Calculated properties

compound	space group	method	theoretical direct band gap [eV]
SrAs2O6	P6_3/mcm, #193	HSE03	5.706